Calculations on the arsenic vacancy near the interface between Al<sub>2</sub>O<sub>3</sub> and Ga-terminated GaAs(001) (7.6 Å into the GaAs from interface 1, the upper cation-terminated (001) face of GaAs against Al2O3, at a site bonded to 4 Ga) with HSE06 (remark: one site in one model; this method missed its lab check) yield a (+1/-1) charge transition level above the VBM of GaAs of 0.67 eV, a thermodynamic transition level (+1/-1), energy below the conduction band edge of GaAs of 0.58 eV, a thermodynamic transition level ε(+1/-1) relative to the valence band maximum of amorphous Al<sub>2</sub>O<sub>3</sub> of 3.40 eV and a trap depth below the conduction band of amorphous Al<sub>2</sub>O<sub>3</sub>, +1/-1 transition of 2.04 eV. With r²SCAN, we obtain for interstitial hydrogen close to the interface between pseudomorphic Al<sub>0.25</sub>Ga<sub>0.75</sub>As and GaAs(001) (2.8 Å into the Al0.25Ga0.75As from interface 1, bonded to 1 As + 1 Ga at charge +1, bonded to 1 Al at charge -1) (remark: one site in one model; one charge is only metastable; its depth differs with its charge; the same calculation in HSE06 missed its lab check) a (+1/0) charge transition level above the VBM of GaAs of 0.93 eV.